Simulation summary

1. NbNi2 [#139], (001) facet, 11.7 Å film: LDA (remark: doubtful: it includes the strain energy of another functional's geometry) surface energy 2.81 J/m²